Simulation summary

r2SCAN with spin–orbit coupling run on Mg6HfS8 (Fm-3m), holes finished: Seebeck coefficient at 300 K (doping 1e+18 per cm³) = 621 μV/K, Seebeck coefficient at 300 K (doping 1e+19 per cm³) = 424 μV/K, Seebeck coefficient at 300 K (doping 1e+20 per cm³) = 232 μV/K, Seebeck coefficient at 300 K (doping 1e+21 per cm³) = 87 μV/K
r2SCAN with spin–orbit coupling run on Er2O2Se (P-3m1), mobile electrons finished: Seebeck coefficient at 900 K (doping 1e+18 per cm³) = -656 μV/K, Seebeck coefficient at 900 K (doping 1e+19 per cm³) = -458 μV/K, Seebeck coefficient at 900 K (doping 1e+20 per cm³) = -266 μV/K, Seebeck coefficient at 900 K (doping 1e+21 per cm³) = -105 μV/K
HSE06 with spin–orbit coupling run on RhSb2 (P21/c) finished: undoped Seebeck coefficient (best conducting, 300 K) = 19 μV/K, undoped Seebeck coefficient (best conducting, 600 K) = 12 μV/K, undoped Seebeck coefficient (best conducting, 900 K) = -21 μV/K, undoped Seebeck coefficient (second, 300 K) = -19 μV/K, undoped Seebeck coefficient (second, 600 K) = -43 μV/K, undoped Seebeck coefficient (second, 900 K) = -2 μV/K
r2SCAN with spin–orbit coupling run on Zn3In2F8 (C2/m), holes finished: highest power factor over relaxation time (300 K) = 8.3 ×10¹⁰ W/(m K² s), highest power factor over relaxation time (600 K) = 17 ×10¹⁰ W/(m K² s), highest power factor over relaxation time (900 K) = 24 ×10¹⁰ W/(m K² s)
r2SCAN with spin–orbit coupling run on Cu2MgSnSe4 (P-42m) (remark: The undoped crystal's own electrons and holes change the coefficient by 10 μV/K or more up to 10²⁰ per cm³ at 300 K, up to 10²¹ at 600 K and up to 10²¹ at 900 K, and the second set's often at heavier doping and lower temperature too. Those values, of which some even have their sign reversed, hang on the overlap, and on giving electrons and holes the same relaxation time. r2SCAN can close a real gap. HSE06 gives these bands a gap of 0.40 eV) finished: undoped conductivity over relaxation time (300 K) = 5.1 ×10¹⁸ per Ω m s, undoped conductivity over relaxation time (600 K) = 7.9 ×10¹⁸ per Ω m s, undoped conductivity over relaxation time (900 K) = 12 ×10¹⁸ per Ω m s
r2SCAN and r2SCAN+rVV10 run on K2CuBr3 (Pnma) finished: highest polar longitudinal frequency = 180 cm-1
HSE06 with spin–orbit coupling run on CaCuN (P42/mmc), mobile electrons finished: highest power factor over relaxation time (300 K) = 18 ×10¹⁰ W/(m K² s), highest power factor over relaxation time (600 K) = 37 ×10¹⁰ W/(m K² s), highest power factor over relaxation time (900 K) = 56 ×10¹⁰ W/(m K² s)
r²SCAN run on ScIn2AlO6 (R3) finished: strongest Raman line = 209 cm-1, strongest Raman line percent of area = 17, strongest Raman line efficiency = 48 ×10⁻⁹ per cm per sr, total Raman efficiency = 290 ×10⁻⁹ per cm per sr, mean electronic permittivity = 4.14
r2SCAN and r2SCAN+rVV10 run on C2H7N4NaO2 (Pnma) (remark: has imaginary modes) finished: electronic permittivity = 2.43, refractive index = 1.56, birefringence = 0.148, reflectance below the gap = 0.047, electronic polarisability = 10.6 Å³ per formula unit, highest polar longitudinal frequency = 3593 cm-1
r²SCAN run on NZP-type RbHf2(PO4)3 finished: mean on site force constant (Rb) = 38 N/m, mean on site force constant (Hf) = 416 N/m, mean on site force constant (P) = 1028 N/m, mean on site force constant (O) = 356 N/m
r²SCAN run on Zr3Cu4Si2 (P-62m) finished: rms displacement along one axis at 298 K (Zr) = 0.066 Å, rms displacement along one axis at 298 K (Cu) = 0.077 Å, rms displacement along one axis at 298 K (Si) = 0.067 Å
r²SCAN run on CdZn4S5 (P3m1), at 300 K finished: lattice thermal conductivity = 11 W/(m K), isotopically pure lattice thermal conductivity = 12 W/(m K), lattice thermal conductivity in 100 nm grains = 5.0 W/(m K), lattice thermal diffusivity = 6.1 mm²/s, isochoric heat capacity = 1.82 MJ/(m³ K), heat capacity weighted anharmonic linewidth percent of frequency = 1.8
r²SCAN run on HoAgPb (P63mc) finished: resistivity at 300 K (a) = 27 μΩ cm, resistivity at 300 K (c) = 76 μΩ cm
r²SCAN run on Cu2FeSnSe4 (I-42m) finished: rms displacement along one axis at 298 K (Cu) = 0.132 Å, rms displacement along one axis at 298 K (Fe) = 0.109 Å, rms displacement along one axis at 298 K (Sn) = 0.102 Å, rms displacement along one axis at 298 K (Se) = 0.104 Å
r²SCAN run on CaZnGe2O6 (C2/c), at 300 K finished: frequency below which heat is carried in 100 nm grains (50%) = 73 cm-1, frequency below which heat is carried in 100 nm grains (90%) = 202 cm-1
r2SCAN and r2SCAN+rVV10 run on cubic Cs3Sb (Fm-3m) finished: static dielectric constant = 16.1
HSE06 with spin–orbit coupling run on NaGaO2 (Pna21), holes finished: Seebeck coefficient at 600 K (doping 1e+18 per cm³) = 792 μV/K, Seebeck coefficient at 600 K (doping 1e+19 per cm³) = 594 μV/K, Seebeck coefficient at 600 K (doping 1e+20 per cm³) = 397 μV/K, Seebeck coefficient at 600 K (doping 1e+21 per cm³) = 211 μV/K
PBEsol with spin–orbit coupling run on HfMoAs (P-62m) finished: electron phonon coupling lambda = 0.29, three lowest branches share of lambda = 17 %, superconducting temperature = 0.00 K, superconducting temperature anisotropic = 0.00 K, Sommerfeld coefficient with phonon enhancement = 3.6 mJ/(K² mol of formula units), states of both spins at Fermi level = 0.39 per eV per atom
r²SCAN run on CuGaSnS4 (I-4) finished: strongest Raman line = 301 cm-1, strongest Raman line percent of area = 49, strongest Raman line efficiency = 14000 ×10⁻⁹ per cm per sr, total Raman efficiency = 28000 ×10⁻⁹ per cm per sr, mean electronic permittivity = 7.21
r²SCAN run on B20 PtAl, at 600 K (remark: metallic, and in good metals electrons carry most of the heat; by r2SCAN, their part is 32 W/(m K) at 300 K; the lattice part leaves out scattering by electrons, so may be too high) finished: lattice thermal conductivity = 3.0 W/(m K), isotopically pure lattice thermal conductivity = 3.0 W/(m K), lattice thermal conductivity in 100 nm grains = 2.4 W/(m K), lattice thermal diffusivity = 1.1 mm²/s, isochoric heat capacity = 2.79 MJ/(m³ K), heat capacity weighted anharmonic linewidth percent of frequency = 2.7
r²SCAN run on TiNbMo (P3m1) finished: superconducting temperature at other mu star (0.10) = 8.8 K, superconducting temperature at other mu star (0.16) = 5.0 K
r²SCAN run on YSn2 (Cmcm) finished: mean linear thermal expansion (1000 K) = 15.1 ppm/K
r2SCAN and r2SCAN+rVV10 run on K6InTe4Cl (P63mc) finished: largest Pockels coefficient = 5.38 pm/V, largest n3r = 42.9 pm/V, largest n3r over the permittivity along the field = 5.28 pm/V
HSE06 with spin–orbit coupling run on Sr2Sn(Se4)(OH)6·6H2O (P-1), holes finished: Seebeck coefficient at 600 K (doping 1e+18 per cm³) = 708 μV/K, Seebeck coefficient at 600 K (doping 1e+19 per cm³) = 510 μV/K, Seebeck coefficient at 600 K (doping 1e+20 per cm³) = 312 μV/K, Seebeck coefficient at 600 K (doping 1e+21 per cm³) = 116 μV/K
r2SCAN with spin–orbit coupling run on Zn3BeS4 (I-42m), mobile electrons finished: Seebeck coefficient at 300 K (doping 1e+18 per cm³) = -313 μV/K, Seebeck coefficient at 300 K (doping 1e+19 per cm³) = -136 μV/K, Seebeck coefficient at 300 K (doping 1e+20 per cm³) = -46 μV/K
r²SCAN run on LaRuGe3 (I4mm) finished: rms displacement at 298 K (La, c) = 0.084 Å, rms displacement at 298 K (La, perpendicular to c) = 0.082 Å, rms displacement at 298 K (Ru, c) = 0.067 Å, rms displacement at 298 K (Ru, perpendicular to c) = 0.067 Å, rms displacement at 298 K (Ge, c) = 0.082 Å, rms displacement at 298 K (Ge, perpendicular to c) = 0.091 Å
r²SCAN run on RhAsSe (P213) finished: mean phonon frequency (Rh) = 197 cm-1, mean phonon frequency (As) = 212 cm-1, mean phonon frequency (Se) = 199 cm-1
r²SCAN run on hexagonal La(OH)3 (P63/m) finished: isochoric specific heat at 298 K = 0.613 J/(g K)
r²SCAN run on Lu3AlO6 (Cmc21) finished: refractive indices for light polarised (along a) = 1.949, refractive indices for light polarised (along b) = 1.931, refractive indices for light polarised (along c) = 1.950
HSE06 with spin–orbit coupling run on Ca2V2O7 (P-1), mobile electrons (remark: The electrons are so heavy that they may hop rather than move in bands, which the calculation assumes) finished: highest power factor over relaxation time (300 K) = 1.9 ×10¹⁰ W/(m K² s), highest power factor over relaxation time (600 K) = 2.1 ×10¹⁰ W/(m K² s), highest power factor over relaxation time (900 K) = 2.1 ×10¹⁰ W/(m K² s)
r2SCAN+rVV10 run on NaBaP (P-62m), at 300 K finished: lattice thermal conductivity within one 100 nm grain (a) = 1.4 W/(m K), lattice thermal conductivity within one 100 nm grain (b) = 1.4 W/(m K), lattice thermal conductivity within one 100 nm grain (c) = 2.0 W/(m K)
r²SCAN run on spinel ZnRh2O4, at 300 K finished: frequency below which heat is carried (50%) = 80 cm-1, frequency below which heat is carried (90%) = 207 cm-1